Calculated properties

- CrAs2 (#36), (010)-oriented surface, 17.0 Å thick film: BLYP+U computed Eg 0.0 eV
- MoPt4 (#87): MEAM (force field) cell volume per atom 15 Å³/atom